monoclinic NaMnCl₄ (C2/c) was studied in hybrid DFT (HSE06), where its computed band gap equals 2.62 eV.
Cu2Mg28GaAlO32 (Cmmm) was studied in DD-r2SCANH with spin-orbit coupling, where its computed band gap equals 4.18 eV.